Computed values

Q: What does DFT-HSE06 give for Heusler ScPd₂In?
A: The formation energy is -1.03 eV/atom.

Q: What does rSCAN give for SrCa5O6 in C2/m (remark: doubtful: it includes the strain energy of another functional's geometry)?
A: The formation energy is -3.20 eV/atom.

Q: What does MACE-MPA-0 (machine-learned potential) give for Ni₉InSb₂ in P-3m1, trigonal?
A: The formation energy is -0.13 eV/atom.

Q: What does PET-MAD-S 1.6 (machine-learned potential) give for HfTi₂Pt₄P₄ in I-42m, tetragonal?
A: The formation energy is -0.89 eV/atom.

Q: What does DFT-r2SCAN give for In₃PAsBi in Imm2, orthorhombic?
A: The formation energy is -0.22 eV/atom.

Q: What does MS-B86bl give for BaSrGa in F-43m, cubic?
A: The formation energy is -0.15 eV/atom.

Task: estimate the DFT-PBEsol result for ScAlTa2O8 in P2/m.
Answer: formation energy -3.07 eV/atom

Q: What does BLYP give for KIBr in C2/m, monoclinic (remark: doubtful)?
A: The formation energy is -1.24 eV/atom.

Q: What does DFT-r2SCAN give for W3Mo6Mn2Cr in Imm2?
A: The formation energy is 0.18 eV/atom.

Q: What does RPA@r2SCAN give for ScPdP in F-43m, cubic?
A: The formation energy is -1.06 eV/atom.

Task: estimate the DFT-r2SCAN result for ScIn2Al in P4/mmm.
Answer: formation energy -0.38 eV/atom

Task: estimate the SevenNet-l3i5 (machine-learned potential) result for CsRbOsO₂F₄ in Cm, monoclinic.
Answer: formation energy -2.06 eV/atom

Q: What does PET-OMat-S (machine-learned potential) give for Cs₂Au₂Se₃S in Amm2, orthorhombic?
A: The formation energy is -0.62 eV/atom.

Q: What does DFT-HSE06 give for TaCu₂Al in P4/mmm, tetragonal?
A: The formation energy is -0.09 eV/atom.

Task: estimate the r2SCAN+D3(BJ) result for In₃GaTe₂Se₂ in R3m, rhombohedral.
Answer: formation energy -0.50 eV/atom

Q: What does DFT-PBEsol give for Hf4GeC2S in P-6m2?
A: The formation energy is -1.16 eV/atom.